Simulation summary

An In atom (bonded to 5 O at 2.06 to 2.33 Å) in amorphous In-Ga-Zn oxide (In:Ga:Zn = 3:1:1) (defect-free, quenched sample 5) was studied in HSE06 on r2SCAN geometries (remark: such values missed their lab check, which had only other elements; a learned potential made the glass), where its quadrupole coupling C_Q of ¹¹⁵In equals -207 MHz.

The P(Si)–V(Si) complex in zinc blende silicon carbide (3C polytype, charge -1, spin 1, about Cs symmetry, nucleus: Si with 4 C at 1.83 to 1.91 Å, 3.66 Å from the atom with the most spin, mean of 2 alike) was studied in HSE06 (remark: the isotropic part lacks core polarization), where its isotropic ²⁹Si hyperfine coupling a equals 10.9 MHz and its axial ²⁹Si hyperfine coupling b (A∥ = a + 2b) equals -0.44 MHz.